NH3 binding to [Ga(H2O)6]³⁺ in water (giving [Ga(NH3)(H2O)5]³⁺ + H2O) | PBE0-D3(BJ)/SMD//B3LYP-D4 with 12 explicit outer waters (remark: the same calculation in ωB97M-V/SMD missed its lab check; the method's mean absolute error on like measurements is 2.2 log units) | log10 of the stability constant at 25 °C: 5.3
C6H5O⁻ binding to [Ga(H2O)6]³⁺ in water (giving [Ga(C6H5O)(H2O)5]²⁺ + H2O), ligand, in any protonation state: phenolate | ωB97M-V/SMD//B3LYP-D4 with no outer waters (remark: this method missed its lab check; the method's mean absolute error on like measurements is 8.1 log units) | log10 of the stability constant at 25 °C: 17.0 | standard-state reaction Gibbs free energy (25 °C): -97.3 kJ mol⁻¹
binding of C6H4O2²⁻ to [Cu(C6H4O2)(H2O)2] in water to give [Cu(C6H4O2)2]²⁻ and 2 H2O, ligand, in any protonation state: catecholate | ωB97M-V/SMD//B3LYP-D4 with no outer waters (remark: this method missed its lab check; the method's mean absolute error on like measurements is 8.1 log units; a ligand is largely a radical, so the oxidation state is only formal) | log10 of the stability constant at 25 °C: 28.2 | standard-state reaction Gibbs free energy (25 °C): -160.7 kJ mol⁻¹
NH3 binding to [Pd(H2O)4]²⁺ in water (giving [Pd(NH3)(H2O)3]²⁺ + H2O) | ωB97M-V/SMD//B3LYP-D4 with no outer waters (remark: this method missed its lab check; the method's mean absolute error on like measurements is 8.1 log units) | log10 of the stability constant at 25 °C: 14.9 | standard-state reaction Gibbs free energy (25 °C): -85.0 kJ mol⁻¹
[Pb(H2O)6]²⁺ + CH2N5⁻ = [Pb(CH2N5)(H2O)4]⁺ + 2 H2O (aqueous), ligand, in any protonation state: 5-aminotetrazolate | ωB97M-V/SMD//B3LYP-D4 with 12 explicit outer waters (remark: this method missed its lab check; the method's mean absolute error on like measurements is 1.8 log units) | log10 of the stability constant at 25 °C: 2.2 | standard-state reaction Gibbs free energy (25 °C): -12.4 kJ mol⁻¹
the aqueous equilibrium [Co(H2O)6]²⁺ + C10H12N2O8⁴⁻ ⇌ [Co(C10H12N2O8)(H2O)]²⁻ + 5 H2O, ligand, in any protonation state: ethylenediaminetetraacetate | r2SCAN-D4/SMD//B3LYP-D4 with 12 explicit outer waters (remark: the same calculation in ωB97M-V/SMD missed its lab check; the method's mean absolute error on like measurements is 1.9 log units) | log10 of the stability constant at 25 °C: 36.9
complex formation in water (SO3²⁻ + [Al(H2O)6]³⁺ ⇌ [Al(HSO3)(OH)(H2O)4]⁺ + H2O), ligand, in any protonation state: sulfite | ωB97M-V/SMD//B3LYP-D4 with no outer waters (remark: this method missed its lab check; the method's mean absolute error on like measurements is 8.1 log units) | log10 of the stability constant at 25 °C: 25.6 | standard-state reaction Gibbs free energy (25 °C): -146.4 kJ mol⁻¹
[Cu(H2O)6]²⁺ + C2H3N4⁻ = [Cu(C2H4N4)(OH)(H2O)3]⁺ + 2 H2O (aqueous), ligand, in any protonation state: 3-amino-1,2,4-triazole | ωB97M-V/SMD//B3LYP-D4 with no outer waters (remark: this method missed its lab check; the method's mean absolute error on like measurements is 8.1 log units) | log10 of the stability constant at 25 °C: 15.4 | standard-state reaction Gibbs free energy (25 °C): -88.1 kJ mol⁻¹
the aqueous equilibrium [Cu(H2O)6]²⁺ + N2H4 ⇌ [Cu(N2H4)(H2O)5]²⁺ + H2O, ligand, in any protonation state: hydrazine | r2SCAN-D4/SMD//B3LYP-D4 with no outer waters (remark: the same calculation in ωB97M-V/SMD missed its lab check; the method's mean absolute error on like measurements is 8.8 log units) | log10 of the stability constant at 25 °C: 10.2
C3H4N2 binding to [In(H2O)6]³⁺ in water (giving [In(C3H4N2)(H2O)5]³⁺ + H2O), ligand, in any protonation state: imidazole | ωB97M-V/SMD//B3LYP-D4 with 12 explicit outer waters plus a DLPNO-CCSD(T) correction found without them (remark: the same calculation in ωB97M-V/SMD missed its lab check; the method's mean absolute error on like measurements is 2.3 log units) | log10 of the stability constant at 25 °C: 6.7
displacement of 2 H2O from [Sr(H2O)9]²⁺(aq) by SO4²⁻(aq) to form [Sr(SO4)(H2O)7](aq), ligand, in any protonation state: sulfate | ωB97M-V/C-PCM//B3LYP-D4 with no outer waters (remark: the same calculation in ωB97M-V/SMD missed its lab check) | log10 of the stability constant at 25 °C: 10.1
C3H6NO2⁻ binding to [Ga(H2O)6]³⁺ in water to give [Ga(C3H6NO2)(H2O)4]²⁺ with release of 2 H2O, ligand, in any protonation state: L-alaninate | ωB97M-V/SMD//B3LYP-D4 with no outer waters (remark: this method missed its lab check; the method's mean absolute error on like measurements is 8.1 log units) | log10 of the stability constant at 25 °C: 22.1 | standard-state reaction Gibbs free energy (25 °C): -126.2 kJ mol⁻¹
complexation equilibrium Au(H2O)2⁺ + C2H7NO = Au(C2H7NO)(H2O)⁺ + H2O in aqueous medium, ligand, in any protonation state: ethanolamine | PBE0-D3(BJ)/SMD//B3LYP-D4 with 12 explicit outer waters (remark: the same calculation in ωB97M-V/SMD missed its lab check; the method's mean absolute error on like measurements is 2.2 log units) | log10 of the stability constant at 25 °C: 9.8
[Fe(H2O)6]²⁺ + F⁻ = [FeF(H2O)5]⁺ + H2O in aqueous solution | ωB97M-V/SMD//B3LYP-D4 with no outer waters (remark: this method missed its lab check; the method's mean absolute error on like measurements is 8.1 log units) | log10 of the stability constant at 25 °C: 15.6 | standard-state reaction Gibbs free energy (25 °C): -88.8 kJ mol⁻¹
[Ag(NH3)(H2O)3]⁺(aq) + NH3(aq) ⇌ [Ag(NH3)2]⁺(aq) + 3 H2O | PBE0-D3(BJ)/SMD//B3LYP-D4 with no outer waters (remark: the same calculation in ωB97M-V/SMD missed its lab check; the method's mean absolute error on like measurements is 8.8 log units) | log10 of the stability constant at 25 °C: 11.2
reaction [Zn(H2O)6]²⁺ + H2PO4⁻ ⇌ [Zn(H2PO4)(H2O)5]⁺ + H2O in aqueous solution, ligand, in any protonation state: phosphate | DLPNO-CCSD(T)/CBS//B3LYP-D4 plus ωB97M-V/SMD solvation with no outer waters (remark: the same calculation in ωB97M-V/SMD missed its lab check; the method's mean absolute error on like measurements is 9.5 log units) | log10 of the stability constant at 25 °C: 5.2
C3H3N2⁻ binding to [Au(H2O)4]³⁺ in water (giving [Au(C3H4N2)(OH)(H2O)2]²⁺ + H2O), ligand, in any protonation state: imidazole | ωB97M-V/SMD//B3LYP-D4 with 12 explicit outer waters (remark: this method missed its lab check; the method's mean absolute error on like measurements is 1.8 log units) | log10 of the stability constant at 25 °C: 31.3 | standard-state reaction Gibbs free energy (25 °C): -178.4 kJ mol⁻¹
displacement of 2 H2O from aqueous [Ru(H2O)6]³⁺ by one C6H4O2²⁻ ion to form [Ru(C6H4O2)(H2O)4]⁺, ligand, in any protonation state: catecholate | r2SCAN-D4/SMD//B3LYP-D4 with no outer waters (remark: the same calculation in ωB97M-V/SMD missed its lab check; the method's mean absolute error on like measurements is 8.8 log units) | log10 of the stability constant at 25 °C: 49.6
binding of Cl⁻ to [MoCl5(H2O)] in water to give [MoCl6]⁻ and H2O | PBE0-D3(BJ)/SMD//B3LYP-D4 with 12 explicit outer waters (remark: the same calculation in ωB97M-V/SMD missed its lab check; the method's mean absolute error on like measurements is 2.2 log units; a species often fell apart among outer waters) | log10 of the stability constant at 25 °C: -5.6
[Cu(H2O)4]⁺(aq) + C7H6N2(aq) ⇌ [Cu(C7H6N2)(H2O)2]⁺(aq) + 2 H2O, ligand, in any protonation state: benzimidazole | ωB97M-V/SMD//B3LYP-D4 with no outer waters (remark: this method missed its lab check; the method's mean absolute error on like measurements is 8.1 log units) | log10 of the stability constant at 25 °C: 6.9 | standard-state reaction Gibbs free energy (25 °C): -39.3 kJ mol⁻¹
C6H5N3 binding to [Ni(H2O)6]²⁺ in water (giving [Ni(C6H5N3)(H2O)5]²⁺ + H2O), ligand, in any protonation state: benzotriazole | ωB97M-V/C-PCM//B3LYP-D4 with no outer waters (remark: the same calculation in ωB97M-V/SMD missed its lab check) | log10 of the stability constant at 25 °C: 2.3
aqueous complexation of [Cu(C2H3N3)(H2O)5]²⁺ by C2H3N3 yielding [Cu(C2H3N3)2(H2O)3]²⁺ + 2 H2O, ligand, in any protonation state: 1,2,4-triazole | PBE0-D3(BJ)/SMD//B3LYP-D4 with 12 explicit outer waters (remark: the same calculation in ωB97M-V/SMD missed its lab check; the method's mean absolute error on like measurements is 2.2 log units) | log10 of the stability constant at 25 °C: 5.5
reaction [Pd(H2O)4]²⁺ + C3H3N2⁻ ⇌ [Pd(C3H4N2)(OH)(H2O)2]⁺ + H2O in aqueous solution, ligand, in any protonation state: imidazole | ωB97M-V/C-PCM//B3LYP-D4 with no outer waters (remark: the same calculation in ωB97M-V/SMD missed its lab check) | log10 of the stability constant at 25 °C: 38.2
aqueous equilibrium [Cu(H2O)4]⁺ + SO4²⁻ ⇌ [Cu(SO4)(H2O)3]⁻ + H2O, ligand, in any protonation state: sulfate | r2SCAN-D4/SMD//B3LYP-D4 with no outer waters (remark: the same calculation in ωB97M-V/SMD missed its lab check; the method's mean absolute error on like measurements is 8.8 log units) | log10 of the stability constant at 25 °C: 9.1